{"formula": "rhombohedral Al4Pt", "sg": "R-3m", "xc": "HISS", "calculated band gap [eV]": 0.00}
{"formula": "Zn3SSe2", "sg": "I-4m2", "case": "+2.4% biaxial strain in the (001) plane", "xc": "B3LYP", "calculated band gap [eV]": 2.73}
{"formula": "rhombohedral NiPtZr2Ge2", "sg": "R3m", "xc": "GW (G₀W₀@r2SCAN)", "calculated band gap [eV]": 1.29}
{"formula": "monoclinic AlGa2P2As", "sg": "Cm", "xc": "HSE06", "calculated band gap [eV]": 2.16}
{"formula": "rhombohedral Cu4CaAs2", "sg": "R-3m", "xc": "HISS", "calculated band gap [eV]": 0.00}
{"formula": "rhombohedral ZnSc2O4", "sg": "R3m", "xc": "RS-DDH", "calculated band gap [eV]": 5.16}
{"formula": "cubic PtMoNbTi", "sg": "F-43m", "case": "on the lattice of TiNbMoCo", "xc": "r²SCAN", "calculated band gap [eV]": 0.00}
{"formula": "tetragonal InBN2", "sg": "P-4m2", "case": "at 1.5 GPa", "xc": "LDA", "calculated band gap [eV]": 0.84}
{"formula": "MgIn2Se4", "sg": "I-4", "xc": "r2SCAN+D3(BJ)", "calculated band gap [eV]": 1.89}
{"formula": "rhombohedral As2Se3", "sg": "R-3m", "case": "+3.6% biaxial strain in the (0001) plane, other dimensions held", "xc": "N12-SX", "calculated band gap [eV]": 0.64, "expt.": "unstrained As2Se3 (amorphous): optical gap 1.8 eV (300 K, optical absorption)"}
{"formula": "zinc-blende GaP", "sg": "F-43m", "xc": "evGW@r2SCAN", "calculated band gap [eV]": 2.44, "expt.": "band gap 2.26 eV (zinc blende, indirect)"}
{"formula": "orthorhombic ordered In0.4Al0.6As0.6P0.4", "sg": "Imm2", "case": "at 4 GPa", "xc": "r2SCANh", "calculated band gap [eV]": 2.02}